Ti4GeC2P (P-6m2, #187), in the Hf4GeC2P lattice by HSE06 (remark: doubtful: the average over energy may be far from the value at the Fermi level itself, and can even change the other way) -> average DOS within approximately ±0.2 eV of the Fermi level 0.317 states/eV per atom
Y2ZrScP2 (Immm, #71), biaxially strained by -0.8% in the (001) plane by r²SCAN+D3(BJ) -> average DOS within approximately ±0.2 eV of the Fermi level 1.007 states/eV per atom, total energy per atom referenced to zero strain 1.603 meV atom⁻¹, mean in-plane normal stress in the tension-positive convention -1.569 GPa
ZnSbTe (Pmn21, #31) by r2SCAN -> average DOS within approximately ±0.2 eV of the Fermi level 0.395 states/eV per atom, directionally averaged bare plasma frequency 4.239 eV, directionally averaged resistivity–mean free path product 19.36 10⁻¹⁶ Ω m²
LaGaSi2 (P-3m1, #164) by optPBE-vdW -> average DOS within approximately ±0.2 eV of the Fermi level 0.456 states/eV per atom
Al4AsSbBi2 (P2/m) by r2SCAN -> average DOS within approximately ±0.2 eV of the Fermi level 0.425 states/eV per atom
HfMn3P2 (I4mm, #107), in the HfTi3P2 lattice by r2SCAN -> average DOS within approximately ±0.2 eV of the Fermi level 0.572 states/eV per atom, spin polarisation near the Fermi level -4.54 %, largest on-site spin moment 3.950 μ_B
barium titanium selenide (P4mm, #99) by SOGGA -> average DOS within approximately ±0.2 eV of the Fermi level 0.320 states/eV per atom
NiAs-type scandium monotelluride by TPSS -> average DOS within approximately ±0.2 eV of the Fermi level 0.812 states/eV per atom